| formula | symmetry | system | functional | remark | isotropic aggregate V_S [km s⁻¹] | Debye temperature (elastic) [K] |
|---|---|---|---|---|---|---|
| Sc2TiN3 | Cmcm | - | DFT (PBEsol) | - | 6.221 | 935.6 |
| ordered Hf₀.₂₅Zr₀.₇₅Si₂ | No. 2 | - | PET-MAD-S 1.6 (machine-learned potential) | - | 4.071 | 524.7 |
| CeIrCoSi₂ (cerium iridium cobalt silicide) | No. 22 | - | MACE-MPA-0 (machine-learned potential) | - | 2.894 | 379.1 |
| Mn2FeIr2CoGa2 | P-4m2 | - | DFT (PBEsol) | - | 2.590 | 373.4 |
| ordered AlP₀.₆₂₅As₀.₃₇₅ | No. 6 | - | MACE-MPA-0 (machine-learned potential) | - | 3.785 | 452.3 |
| FrK₂AgAu₂Sb₂ | No. 12 | - | DFT (PBEsol) | - | 1.310 | 137.6 |
| intermetallic CrIrPd₆ | No. 123 | - | r2SCAN meta-GGA | doubtful | 2.411 | 328.1 |
| intermetallic TiRu₄Al₃ | No. 63 | - | MACE-MPA-0 (machine-learned potential) | - | 3.799 | 521.9 |
| Y₂Si₂S₇ | No. 12 | - | DFT (PBEsol) | - | 2.741 | 317.7 |
| Ba₃SrFe₂O₉ (barium strontium iron oxide) | No. 164 | - | DFT (PBEsol) | - | 3.043 | 421.4 |
| Cr₄Zn₂CS | No. 164 | - | DFT (PBEsol) | not the ground state | 3.880 | 567.2 |
| SnPTe₃ | No. 2 | - | PET-OMAD-S (machine-learned potential) | - | 1.366 | 147.5 |
| intermetallic TiCr₂Pd₉ | No. 123 | - | r2SCAN meta-GGA | - | 2.559 | 348.0 |
| Ba2SrO3 | C2/m | C2 order | rigid-ion Morse (force field) | - | 2.359 | 290.8 |
| intermetallic Ti₃W | No. 71 | - | r2SCAN meta-GGA | - | 2.518 | 328.9 |
| Pt4Mn3Fe | I4/mmm | on the lattice of Ni4Mn3Fe | DFT (PBEsol) | - | 3.041 | 450.6 |
| MgPd4Zn2Ga | Amm2 | - | PET-OMat-S (machine-learned potential) | - | 2.140 | 291.0 |
| LaCoSiP | No. 129 | - | HSE06 hybrid DFT | - | 3.069 | 381.8 |
| NaBiTi2O6 | P4mm | - | DFT (PBEsol) | doubtful: it relaxed to a cell whose proportions differ from the given one's by over 8% | 2.357 | 340.1 |
| VNi | Pmma | - | DFT (PBEsol) | - | 3.439 | 508.8 |
| Sc₂FeZn₄Ge₂ (scandium iron zinc germanide) | No. 139 | constrained to the Sc₂FeAl₄Ge₂ lattice | r2SCAN meta-GGA | - | 2.818 | 363.8 |
| InAl₅PAs₅ | No. 25 | - | DFT (PBEsol) | - | 3.120 | 362.1 |
| CdMg₄SeTe₄ | No. 44 | - | r2SCAN meta-GGA | - | 1.865 | 195.2 |
| Cs3KAg2As2 | Pm | - | r2SCAN meta-GGA | - | 1.256 | 127.6 |